r2SCAN meta-GGA predicts that tetragonal LiFeAs in P4/nmm, no. 129 (on the lattice of LiFeP) has a mean distance to the nearest neighbour of 2.375 Å and a mean distance from the As site to its 4 nearest neighbours of 2.394 Å. DFT (PBE) gives a freestanding sheet of HfSeTe (+2.4% biaxial strain in its plane) a mean distance to the nearest neighbour of 2.769 Å, a height between the outermost atoms of 3.255 Å, a shortest distance from Hf to its first shell of neighbours of 2.695 Å and a longest distance from Hf to its first shell of neighbours of 2.918 Å. r2SCAN meta-GGA predicts that rhombohedral LaScB2O6 in R-3, no. 148 (+1.5% uniaxial strain along [11-20], other dimensions held) has a mean distance to the nearest neighbour of 1.564 Å, a shortest distance from Sc to its first shell of neighbours of 2.116 Å and a longest distance from Sc to its first shell of neighbours of 2.130 Å. DFT (PBEsol) predicts that hexagonal RbZrBr3 in P63/mmc, no. 194 (+3% shear strain between [1-100] and [11-20]) has a mean distance to the nearest neighbour of 2.919 Å, a shortest distance from Br to its first shell of neighbours of 2.757 Å and a longest distance from Br to its first shell of neighbours of 2.772 Å. DFT (PBE) predicts that cubic Sc3InN4 in P-43m, no. 215 (+1% biaxial strain in the (111) plane, other dimensions held) has a mean distance to the nearest neighbour of 2.134 Å, a shortest distance from N to its first shell of neighbours of 2.121 Å and a longest distance from N to its first shell of neighbours of 2.217 Å. r2SCAN meta-GGA gives orthorhombic TiWO5 in Amm2, no. 38 (+2.4% biaxial strain in the (001) plane, other dimensions held) a mean distance to the nearest neighbour of 1.910 Å, a shortest distance from O to its first shell of neighbours of 1.814 Å and a longest distance from O to its first shell of neighbours of 2.035 Å. DFT (PBEsol) predicts that Co3NiCu4 in C2 (+1% biaxial strain in the (100) plane, other dimensions held) has a mean distance to the nearest neighbour of 2.473 Å, a shortest distance from Ni to its first shell of neighbours of 2.460 Å and a longest distance from Ni to its first shell of neighbours of 2.530 Å. PBE+D3(BJ) predicts that trigonal HfS2 in P-3m1, no. 164 (on the lattice of NbS2) has a mean distance to the nearest neighbour of 2.478 Å and a mean distance from the Hf site to its 6 nearest neighbours of 2.478 Å. DFT (PBE) predicts that tetragonal MnFe2Pd3 in P4/mmm, no. 123 (+4.5% shear strain between [001] and [100]) has a mean distance to the nearest neighbour of 2.648 Å, a shortest distance from Mn to its first shell of neighbours of 2.677 Å and a longest distance from Mn to its first shell of neighbours of 2.775 Å. PBE+D3(BJ) gives trigonal Sn5SSe5Te4 in P3m1, no. 156 (on the lattice of Pt5SSe5Te4) a mean distance to the nearest neighbour of 2.696 Å and a mean distance from the Sn site to its 6 nearest neighbours of 2.718 Å. PBE+D3(BJ) predicts that trigonal WVS2Te2 in P3m1, no. 156 (+4.5% biaxial strain in the (0001) plane, other dimensions held) has a mean distance to the nearest neighbour of 2.526 Å, a shortest distance from V to its first shell of neighbours of 2.385 Å and a longest distance from V to its first shell of neighbours of 2.385 Å. DFT (PBEsol) predicts that rhombohedral Sc3In2N5 in R-3m, no. 166 (+1.6% biaxial strain in the (0001) plane, other dimensions held) has a mean distance to the nearest neighbour of 2.286 Å, a shortest distance from In to its first shell of neighbours of 2.329 Å and a longest distance from In to its first shell of neighbours of 2.332 Å. DFT (PBE) predicts that orthorhombic AuSe2 in Pnnm, no. 58 (on the lattice of CuSe2) has a mean distance to the nearest neighbour of 2.405 Å and a mean distance from the Au site to its 6 nearest neighbours of 2.589 Å. PBE+D3(BJ) gives tetragonal HgBrI in P-4m2, no. 115 (on the lattice of HgClI) a mean distance to the nearest neighbour of 2.727 Å and a mean distance from the Br site to its 2 nearest neighbours of 2.652 Å. DFT (PBEsol) gives tetragonal SrRu2As2 in I4/mmm, no. 139 (-3% uniaxial strain along [100], other dimensions held) a mean distance to the nearest neighbour of 2.562 Å, a shortest distance from Ru to its first shell of neighbours of 2.385 Å and a longest distance from Ru to its first shell of neighbours of 2.407 Å. rVV10 gives WSTe in P3m1 (on the lattice of HfSTe) a mean distance to the nearest neighbour of 2.620 Å and a mean distance from the W site to its 3 nearest neighbours of 2.497 Å. DFT (PBEsol) gives TaNb5As2P4 in Imm2 (+1% uniaxial strain along [001], other dimensions held) a mean distance to the nearest neighbour of 2.538 Å, a shortest distance from Ta to its first shell of neighbours of 2.530 Å and a longest distance from Ta to its first shell of neighbours of 2.548 Å. DFT (PBEsol) predicts that orthorhombic BaSrZr2O6 in Amm2, no. 38 (+3% shear strain between [010] and [001]) has a mean distance to the nearest neighbour of 2.195 Å, a shortest distance from Zr to its first shell of neighbours of 2.035 Å and a longest distance from Zr to its first shell of neighbours of 2.190 Å. DFT (PBEsol) gives tetragonal ScYN2 in P4/mmm, no. 123 (on the lattice of GdYN2) a mean distance to the nearest neighbour of 2.445 Å and a mean distance from the Sc site to its 6 nearest neighbours of 2.445 Å. DFT (PBE) predicts that orthorhombic Hf3ZrTiN5 in Imm2, no. 44 (+6.75% shear strain between [010] and [100]) has a mean distance to the nearest neighbour of 2.228 Å, a shortest distance from Ti to its first shell of neighbours of 2.188 Å and a longest distance from Ti to its first shell of neighbours of 2.253 Å. PBE+D3(BJ) predicts that trigonal Sn2GeTe3S2Se in P3m1, no. 156 (on the lattice of Sn2PtTe3S2Se) has a mean distance to the nearest neighbour of 2.764 Å and a mean distance from the Ge site to its 6 nearest neighbours of 2.712 Å. DFT (PBEsol) predicts that monoclinic Si2COS in Cc, no. 9 (-2.4% uniaxial strain along [010], other dimensions held) has a mean distance to the nearest neighbour of 1.782 Å, a shortest distance from O to its first shell of neighbours of 1.641 Å and a longest distance from O to its first shell of neighbours of 1.663 Å. DFT (PBEsol) predicts that Ru2Co in P-3m1 (on the lattice of Ru2Pt) has a mean distance to the nearest neighbour of 2.661 Å and a mean distance from the Co site to its 12 nearest neighbours of 2.684 Å. DFT (PBEsol) gives monoclinic Si2GeSn in Cm, no. 8 (+5.4% shear strain between [010] and [100]) a mean distance to the nearest neighbour of 2.430 Å, a shortest distance from Ge to its first shell of neighbours of 2.393 Å and a longest distance from Ge to its first shell of neighbours of 2.651 Å.